DFT results

PBE+D3(BJ) predicts that Zr$_{2}$Br$_{5}$Cl$_{3}$ in P1, #1 (ε$_{biax}$ = +2.4% in the (010) plane) has an E$_{strained}$ − E$_{unstrained}$ of 2.784 meV/atom and a mean in-plane stress σ$_{∥}$ (positive = tensile) of 0.640 GPa.

r2SCAN predicts that Mn3SnN in R-3m (+2.4% biaxial strain in the (0001) plane, other dimensions held) has an electronic density of states near the Fermi level (within about 0.4 eV) of 0.425 states/eV per atom and a maximum atom-resolved spin moment of 3.070 μB. In the lab, unstrained Mn3SnN (T1 tetragonal (c/a > 1)) shows an ordered moment of 3.5 μB (for Mn, Mn(III) site, approximate, preliminary data, neutron diffraction).